First-principles data

## MoGaO<sub>3</sub> (space group R-3)
r2SCAN+U+rVV10 results
net moment: 0.0 μB per atom

## Mo<sub>2</sub>TiRbO<sub>8</sub> (space group P-3m1)
DFT (r2SCAN) results
volume: 18 Å³ per atom

## Hf<sub>2</sub>LaKO<sub>6</sub> (space group I-42m)
DFT (r2SCAN) results
net moment: 0.0 μB per atom

## TeOF<sub>2</sub> (space group P2<sub>1</sub>)
hybrid DFT (HSE06) results
calculated band gap: 5.7 eV

## MnSrN<sub>2</sub> (space group I-42d)
DFT (PBEsol) results
energy of formation: -0.6 eV per atom

## V<sub>8</sub>O<sub>9</sub> (space group P-1)
r2SCAN+U results
energy of formation: -2.2 eV per atom

## Cu<sub>2</sub>TlTe<sub>2</sub> (space group I4/mmm)
HSEsol results
density: 8.20 g/cm³
energy above competing phases: -11 meV/atom

## NbAgCs<sub>2</sub>S<sub>4</sub> (space group Fddd)
r2SCAN+rVV10 results
bulk modulus: 19 GPa